Simulation summary

## AlZnCu₄TiSc (#123)
r2SCAN results
interband ε2 (3 eV): 11
interband ε2 (5 eV): 13

## ZnZr₅ (#65)
r2SCAN results
interband ε2 (0.5 eV): 102
interband ε2 (0.75 eV): 59
interband ε2 (1 eV): 54
interband ε2 (1.25 eV): 45
interband ε2 (1.5 eV): 33
interband ε2 (2 eV): 22

## NiGe₃P₄ (#121)
r2SCAN results
interband ε2 (3 eV): 15
interband ε2 (5 eV): 15

## YbC2 (I4/mmm)
r2SCAN results
interband ε2 (3 eV): 2.0
interband ε2 (5 eV): 3.3

## BiIn₃ (#123)
r²SCAN+rVV10 results
interband ε2 (0.5 eV): 141
interband ε2 (0.75 eV): 96
interband ε2 (1 eV): 58
interband ε2 (1.25 eV): 34
interband ε2 (1.5 eV): 31
interband ε2 (2 eV): 17

## Ga₂PtIrSr (#129)
r2SCAN results
interband ε2 (3 eV): 8.2
interband ε2 (5 eV): 4.7

## In₂AgY₃ (#164)
r2SCAN results
interband ε2 (0.5 eV): 46
interband ε2 (0.75 eV): 20
interband ε2 (1 eV): 20
interband ε2 (1.25 eV): 26
interband ε2 (1.5 eV): 26
interband ε2 (2 eV): 20

## SnAlHf₆ (#123)
r2SCAN results
interband ε2 (0.5 eV): 76
interband ε2 (0.75 eV): 53
interband ε2 (1 eV): 50
interband ε2 (1.25 eV): 42
interband ε2 (1.5 eV): 31
interband ε2 (2 eV): 22

## Al₅TlAc₅ (#187)
r2SCAN results
interband ε2 (3 eV): 18
interband ε2 (5 eV): 3.8

## Y8RhGe3Te4 (R-3m)
r²SCAN+rVV10 results
interband ε2 (0.5 eV): 12
interband ε2 (0.75 eV): 12
interband ε2 (1 eV): 10
interband ε2 (1.25 eV): 13
interband ε2 (1.5 eV): 14
interband ε2 (2 eV): 11

## ZnRh₄HfSc₂ (#166)
r2SCAN results
interband ε2 (0.5 eV): 85
interband ε2 (0.75 eV): 54
interband ε2 (1 eV): 43
interband ε2 (1.25 eV): 32
interband ε2 (1.5 eV): 21
interband ε2 (2 eV): 12

## Hf2Ni3Cu4 (C2/m)
r2SCAN results
interband ε2 (0.5 eV): 105
interband ε2 (0.75 eV): 85
interband ε2 (1 eV): 60
interband ε2 (1.25 eV): 42
interband ε2 (1.5 eV): 32
interband ε2 (2 eV): 19

## Pt₂RhCr (#139)
r2SCAN results
interband ε2 (3 eV): 19
interband ε2 (5 eV): 5.8

## Cu₅PtPd₄ (#123)
r2SCAN results
interband ε2 (0.5 eV): 31
interband ε2 (0.75 eV): 30
interband ε2 (1 eV): 21
interband ε2 (1.25 eV): 20
interband ε2 (1.5 eV): 24
interband ε2 (2 eV): 20

## OsY₂Li (#225)
r2SCAN results
interband ε2 (0.5 eV): 14
interband ε2 (0.75 eV): 23
interband ε2 (1 eV): 35
interband ε2 (1.25 eV): 21
interband ε2 (1.5 eV): 12
interband ε2 (2 eV): 17

## Mg₇Ba₃Ge₄ (#12)
r2SCAN results
interband ε2 (3 eV): 15
interband ε2 (5 eV): 4.7

## Al₂Mg₂Ca (#139)
r2SCAN results
interband ε2 (0.5 eV): 20
interband ε2 (0.75 eV): 17
interband ε2 (1 eV): 33
interband ε2 (1.25 eV): 23
interband ε2 (1.5 eV): 34
interband ε2 (2 eV): 13

## Ni₄LaSi₄ (#87)
r2SCAN results
interband ε2 (0.5 eV): 32
interband ε2 (0.75 eV): 26
interband ε2 (1 eV): 17
interband ε2 (1.25 eV): 17
interband ε2 (1.5 eV): 17
interband ε2 (2 eV): 25

## Pd₇SbAs₂ (#139)
r2SCAN results
interband ε2 (3 eV): 9.4
interband ε2 (5 eV): 6.5

## ZnCu₂MgSr (#44)
r2SCAN results
interband ε2 (0.5 eV): 106
interband ε2 (0.75 eV): 56
interband ε2 (1 eV): 33
interband ε2 (1.25 eV): 22
interband ε2 (1.5 eV): 13
interband ε2 (2 eV): 9.6

## Sc4ZnGa (P21/m)
r2SCAN results
interband ε2 (3 eV): 13
interband ε2 (5 eV): 5.5

## CuPdRhGe (#216)
r2SCAN results
interband ε2 (0.5 eV): 35
interband ε2 (0.75 eV): 23
interband ε2 (1 eV): 17
interband ε2 (1.25 eV): 19
interband ε2 (1.5 eV): 16
interband ε2 (2 eV): 16

## Au₁₇La₂ (#166)
r2SCAN results
interband ε2 (3 eV): 10
interband ε2 (5 eV): 5.5

## diyttrium carbide (Y₂C) (#164)
r²SCAN+rVV10 results
interband ε2 (3 eV): 6.3
interband ε2 (5 eV): 5.0